Computed values

compound	case	theory	remark	isotropic ⁹¹Zr HFCC [MHz]
monoclinic zirconia	aluminum dopant on a zirconium site, charge 0, spin 1/2, about C1 symmetry, nucleus: Zr with 7 O at 2.03 to 2.34 Å, 2.34 Å from the atom with the most spin	PBEsol on HSE06 geometries	a lower, rearranged state exists; the isotropic part is numerically unsure by about 3 MHz; the isotropic part lacks core polarization	7.24